r2SCAN meta-GGA gives YCo3 (Cmcm) a net moment of 1.08 μB per atom. As measured, YCo3 (R-3m) has a saturation moment per atom of 0.38 μB (crystalline, average Co moment).